Computed values

Within OFR2, Zr3Ge3Ta2C2 (Fmmm) (remark: doubtful: the cell and its end members may not have kept one structure) is found to have an excess enthalpy over a mechanical mixture of Pm-3m Zr3TaC and Pm-3m Ge3TaC of -111.1 meV atom⁻¹.
Ni2Ga2Al (P-3m1, no. 164) (-0.5% equibiaxial strain in (0001)) was studied in PBEsol, where its DOS within ~0.2 eV of EF equals 0.264 states/eV per atom, its E(ε) − E(0) equals 0.655 meV atom⁻¹ and its average in-plane normal stress (+ tensile, − compressive) equals -1.621 GPa.